DFT results

Calculations on MnTl2GeTe4 (I-42m, No. 121) with r²SCAN+rVV10 (remark: without LO-TO splitting) yield a highest Γ-point phonon frequency of 227 cm^-1.

Calculations on CdBa2As2 (Cmc21, No. 36) with r²SCAN+rVV10 (remark: without LO-TO splitting) yield a highest Γ-point phonon frequency of 165 cm^-1.